Computed values

formula	space group	theory	average interband contribution to Im(ε) in the 800–2500 nm range
Ir2TaIn	P4/mmm, #123	r²SCAN	20
Sr3Si5	Cmcm, #63	r²SCAN	16
Sc3PbC	Pm-3m, #221	r²SCAN	8.5
Hf6ZnIn5	Cmmm, #65	r²SCAN	22
Hf6Ge2B	P-62m, #189	r²SCAN	23
Y6InTe5	C2/m, #12	r2SCAN+rVV10	6.4
Zr5Si3P	P6_3/mcm, #193	r²SCAN	29
La3SbTe2	Immm, #71	r2SCAN+rVV10	1.2
Sc3ZrSn2N2	P3m1, #156	r²SCAN	32
Y4Sb3Te	Pmmm, #47	r2SCAN+rVV10	2.9
V4ZnAl	P4/mmm, #123	r²SCAN	35
Rh2SiSb	Pmc21	r²SCAN	11
GdRh2B2C	I4/mmm, #139	r²SCAN	23
HfZr2Au6	C2/m, #12	r²SCAN	28
CrFe4Co	P4/mmm, #123	r²SCAN	42
MoCr3Ga2C2	P3m1, #156	r²SCAN	35
NbCuGaAl	Pmmm, #47	r²SCAN	13
La2PdGe	P2_1/m, #11	r²SCAN	28
La3Ir3Ga	Cmcm, #63	r²SCAN	44
RhPd2Pt	P4/mmm, #123	r²SCAN	54
Sc2WRuC3	Cm, #8	r²SCAN	33
LaRh6Ge3Si	P-6m2	r²SCAN	32
K2Ga2Sn	I4/mmm	r²SCAN	14
Fe6IrGe	P4/mmm, #123	r²SCAN	47
CaSc3Ni8	R3m	r²SCAN	52
AuNpN	P4/nmm, #129	r²SCAN	20
HfAs2	P4/nmm, #129	r²SCAN	17
NbRuGe	P-62m, #189	r²SCAN	42
Ba3Al5	P6_3/mmc, #194	r²SCAN	29
LaMgAl	P63mc	r²SCAN	37
ordered TiGa1.5Al0.5	Cmmm, #65	r²SCAN	33
Fe2CoSi	Pmmm, #47	r²SCAN	33